Simulation summary

Zr2S3Se in P3m1, neutral S vacancy (site 3 of 3), 54-atom cell; PBE+D3(BJ); avg. 1NN radial relaxation around the defect (+ outward, − inward): 0.281 angstrom; maximum host-atom displacement Δr_max: 0.283 angstrom
GeSi3 in Fmm2; DFT-LDA (remark: doubtful: the gap is so narrow that the bands may be crossed or inverted); computed Eg: 0.07 eV
Cs2GeF6 (cesium hexafluorogermanate) in Fm-3m; GGA-PBEsol; E_f: -2.87 eV per atom
LuScY2O6 in Cm; GGA-PBEsol; effective mass of electrons: 1.50 m₀